{"compound": "oxygen vacancy (V_O) in amorphous indium gallium oxide with In:Ga = 1:2", "system": "180-atom sample no. 5", "method": "DD-PBE0 + transition-state theory with r2SCAN prefactors", "remark": "a learned potential made the glass; not checked against measurements; the highest saddle's energy is only estimated", "lg(D / cm² s⁻¹) at 100 °C, Fermi level at EC, with trapping at charge 0": -24.0, "lg(D / cm² s⁻¹) at 200 °C, Fermi level at EC, with trapping at charge 0": -19.3, "lg(D / cm² s⁻¹) at 300 °C, Fermi level at EC, with trapping at charge 0": -16.2, "lg(D / cm² s⁻¹) at 400 °C, Fermi level at EC, with trapping at charge 0": -14.0}
{"compound": "amorphous indium gallium zinc oxide (In:Ga:Zn = 1:4:1 in atomic ratio) with interstitial hydrogen", "system": "174-atom sample no. 3", "method": "HSE06 + transition-state theory with r2SCAN prefactors", "remark": "a learned potential made the glass; the activation energy is too high, to judge by measurements", "lg(D / cm² s⁻¹) at 100 °C, Fermi level at EC, with trapping at charge -1": -19.5, "lg(D / cm² s⁻¹) at 200 °C, Fermi level at EC, with trapping at charge -1": -15.7, "lg(D / cm² s⁻¹) at 300 °C, Fermi level at EC, with trapping at charge -1": -13.3, "lg(D / cm² s⁻¹) at 400 °C, Fermi level at EC, with trapping at charge -1": -11.6}
{"compound": "interstitial H in amorphous In-Ga-Zn oxide (In:Ga:Zn = 2:2:1)", "system": "168-atom sample no. 2", "method": "HISS + transition-state theory with r2SCAN prefactors", "remark": "a learned potential made the glass; the activation energy is too high, to judge by measurements", "lg(D / cm² s⁻¹) at 100 °C for q = +1": -24.1, "lg(D / cm² s⁻¹) at 200 °C for q = +1": -19.0, "lg(D / cm² s⁻¹) at 300 °C for q = +1": -15.7, "lg(D / cm² s⁻¹) at 400 °C for q = +1": -13.4}
{"compound": "O vacancy in amorphous In–Ga–Zn–O with a cation ratio In:Ga:Zn of 2:1:1", "system": "171-atom sample no. 6", "method": "HSE06 (relaxed in HSE06) + transition-state theory with r2SCAN prefactors", "remark": "a learned potential made the glass; not checked against measurements", "lg(D / cm² s⁻¹) at 100 °C for q = +2": -17.4, "lg(D / cm² s⁻¹) at 200 °C for q = +2": -14.3, "lg(D / cm² s⁻¹) at 300 °C for q = +2": -12.2, "lg(D / cm² s⁻¹) at 400 °C for q = +2": -10.8}